Q: What does DFT (PBEsol) give for ordered Cs0.25Rb0.75Br2 in Cm?
A: The mean electronic relative permittivity is 3.970 and the long-wavelength refractive index (mean over directions) is 1.993.

Q: What does TPSSh give for SnGeTe2 in Cm?
A: The calculated smallest direct gap is 0.572 eV.

Task: estimate the PET-MAD-S 1.6 (machine-learned potential) result for Li2HfP2 in P-3m1.
Answer: elastic constant C44 58.73 GPa, Poisson's ratio (Hill average) 0.179, longitudinal speed of sound in a polycrystal 5.351 km/s, transverse speed of sound in a polycrystal 3.345 km/s and elastic Debye temperature 428.9 K

Task: estimate the GW (G₀W₀@HSE06) result for RbSr2TaO5 in Immm (on the lattice of RbBa2TaO5).
Answer: calculated smallest direct gap 5.207 eV

Task: estimate the OFR2 result for Sr2RuGa in R3m.
Answer: density of states within about 0.2 eV of the Fermi level 0.831 states/eV per atom and mean Fermi velocity 3.582 10⁵ m/s

Task: estimate the DFT-LDA result for GaAl2PAs2 in Imm2.
Answer: calculated band gap 1.33 eV

Q: What does DFT (PBEsol) give for SrCaZrPbO6 in R3 (ε = +1.6% along [1-100], all other strain components zero)?
A: The lowest optical phonon at the zone centre (negative if imaginary) is 102.9 cm⁻¹, the mean electronic relative permittivity is 5.144 and the long-wavelength refractive index (mean over directions) is 2.268.

Task: estimate the SCAN+rVV10 result for K2SnZn2Te4 in C2/m (remark: doubtful).
Answer: electron effective mass 0.41 electron masses

Task: estimate the DFT (PBEsol) result for AlSiCN in P3m1 (+1.2% biaxial strain in the (0001) plane) (remark: without LO-TO splitting).
Answer: highest zone-center phonon 766 cm⁻¹

Q: What does r2SCAN meta-GGA give for KReCl6 in R-3?
A: The density is 3.462 g/cm³, the mean distance to the nearest neighbour is 2.453 Å, the lattice constant a is 9.344 Å, the lattice constant c is 8.336 Å and the mean distance from the K site to its 12 nearest neighbours is 3.508 Å.

Q: What does mBEEF give for Ba3GeS3O2 in Cmm2 (remark: doubtful: the cell and its end members may not have kept one structure)?
A: The energy of mixing from Ba3GeO5 and Ba3GeS5 in the P-43m structure is 8.589 meV/atom.

Task: estimate the HSE06 hybrid DFT result for MgCd3S2Se2 in Fmm2.
Answer: calculated smallest direct gap 2.239 eV

Task: estimate the HSE12 result for Ru3Al2Si in P4/mmm (with the lattice vectors of Co3Al2Si).
Answer: density of states within about 0.2 eV of the Fermi level 0.259 states/eV per atom

Task: estimate the r2SCAN meta-GGA result for CdIn2Se2Te2 in C2.
Answer: hole mass (harmonic mean over directions) 0.260 m_e and highest zone-centre vibration of the computed cell 198.1 cm⁻¹

Task: estimate the M05 result for Cd5SSe2Te2 in R3m.
Answer: calculated smallest direct gap 2.027 eV

Task: estimate the DFT (PBEsol) result for NaKInGaF6 in F-43m (remark: without LO-TO splitting).
Answer: highest zone-center phonon 523 cm⁻¹

Q: What does SevenNet-l3i5 (machine-learned potential) give for MoPt2Co in P4/mmm?
A: The shear modulus (Hill average) is 96.22 GPa, the Young's modulus (Hill average) is 252.2 GPa, the elastic constant C11 is 393.3 GPa, the elastic constant C12 is 121.3 GPa, the elastic constant C13 is 167.4 GPa and the elastic constant C33 is 303.0 GPa.

Task: estimate the r2SCAN meta-GGA result for CuPt-ordered GaAs0.5Sb0.5 in R3m.
Answer: lattice constant a 4.177 Å, lattice constant c 20.48 Å, density 5.410 g/cm³ and mean distance to the nearest neighbour 2.508 Å

Q: What does r²SCAN+SOC give for V in Pm-3n?
A: The density of states within about 0.2 eV of the Fermi level is 1.111 states/eV per atom.

Q: What does r2SCAN meta-GGA give for BeCu2Cl4 in I-42m?
A: The electron effective mass is 0.38 electron masses.

Task: estimate the MACE-MPA-0 (machine-learned potential) result for Ba5In in P4/mmm (-1.2% biaxial strain in the (100) plane).
Answer: lowest optical phonon at the zone centre (negative if imaginary) 26.10 cm⁻¹

Q: What does r2SCAN meta-GGA give for Ag2InF5 in Immm?
A: The static dielectric constant is 9.4.

Q: What does AM05 give for ordered AlP0.75Sb0.25 in Amm2 (-1% axial strain in the [100] direction)?
A: The calculated band gap is 0.21 eV.

Task: estimate the mBEEF result for TiSnO4 in I-4m2 ((001)-plane biaxial strain: +1.5%).
Answer: energy relative to the unstrained cell 4.326 meV/atom and mean in-plane stress, positive in tension 4.054 GPa